According to MACE-MPA-0 (machine-learned potential), hexagonal lead telluride PbTe (space group P6$_{3}$/mmc, No. 194) ([0001] axis strained uniaxially by +2%) has an energy relative to the unstrained cell of 2.204 meV/atom and a uniaxial stress, positive in tension of 0.992 GPa. At the HSE06 level, rorisite (CaFCl) (space group P4/nmm, No. 129) ((001) in-plane biaxial strain of +2.4%) (remark: without LO-TO splitting) shows a highest zone-center phonon frequency of 328 cm⁻¹. According to PET-OMat-S (machine-learned potential), monoclinic strontium gold selenide SrAu$_{2}$Se$_{2}$ (space group C2/c, No. 15) (remark: doubtful) has a shear modulus (Hill average) of 7.40 GPa, a Young's modulus (Hill average) of 20.46 GPa, a Poisson's ratio (Hill average) of 0.382, a longitudinal speed of sound in a polycrystal of 2.215 km/s, a transverse speed of sound in a polycrystal of 0.967 km/s and an elastic Debye temperature of 108.6 K. At the PBEsol level, rhombohedral scandium iron sulfide Sc$_{3}$FeS$_{6}$ (space group R$\bar{3}$, No. 148) (spin-paired calculation) shows a density of states within about 0.4 eV of the Fermi level of 0.688 states/eV per atom and an energy relative to the ferromagnetic start of 171.1 meV per Fe atom.